NiScAs (F-43m) was studied in r2SCAN meta-GGA, where its high-frequency relative permittivity equals 16.0, its ionic permittivity equals 3.61, its optical index n equals 4.00, its birefringence equals 0.000, its reflectance in the transparent region below the gap equals 0.360 and its electronic dipole polarizability equals 9.67 Å³ per formula unit.